Computed values

hydroxylated rutile SnO2(110) with 4.7 terminal and 4.7 bridging OH per nm², Ga atom (in C2H6Ga; bonded to 2 C, and to 2 O of the surface) of the adsorbed product of the step O-H* + GaMe3 → O-GaMe2* + CH4, θ = 0.78 nm⁻² | r2SCAN ΔSCF on r2SCAN+rVV10 geometries (remark: its lab check passed, but had no case like this; its calibration, in a metal, may not carry over; the product may have lower forms) | core-level Ga 2p3/2 binding energy (from the vacuum level of the adsorbate-free surface, calibrated to one measured line): 1122.27 eV
clean GaN(10-10), surface Ga atom (bonded to 3 N, and to I of the adsorbate; 0.2 Å below the adsorbate-free surface's top heavy atom; one of 2 alike) beside intact adsorbed SiH2I2, θ = 1.01 nm⁻² | PBEsol ΔSCF on r2SCAN+rVV10 geometries (remark: its lab check passed, but had no case like this; its calibration, in a metal, may not carry over; at best metastable, as a reacted form is lower) | core-level Ga 2p3/2 binding energy (from the vacuum level of the adsorbate-free surface, calibrated to one measured line): 1121.98 eV
AlN(0001), with three F for every four top Al atoms, Ga atom (bonded to 3 C, and to F of the surface) of intact adsorbed GaMe3, coverage 1.00 per nm² | PBEsol ΔSCF on r2SCAN+rVV10 geometries (remark: its lab check passed, but had no case like this; the slab has an unscreened polarization field; the slab's own field lowers the top's lines by roughly 0.55 eV against the substrate's; its calibration, in a metal, may not carry over; at best metastable, as a reacted form is lower; a bond of the surface opens) | core-level Ga 2p3/2 binding energy (from the vacuum level of the adsorbate-free surface, calibrated to one measured line): 1123.60 eV
clean β-Ga2O3(010) surface, surface Ga atom (bonded to 4 O; 1.8 Å below the adsorbate-free surface's top heavy atom) beside reacted Si2Cl6 (split into Cl4Si2 (on O) and 2 × Cl (on Ga)), θ = 0.73 nm⁻² | PBEsol ΔSCF on r2SCAN+rVV10 geometries (remark: its lab check passed, but had no case like this; the surface is metastable, as it has a lower form; its calibration, in a metal, may not carry over; other products may be lower) | core-level Ga 2p3/2 binding energy (from the vacuum level of the adsorbate-free surface, calibrated to one measured line): 1123.70 eV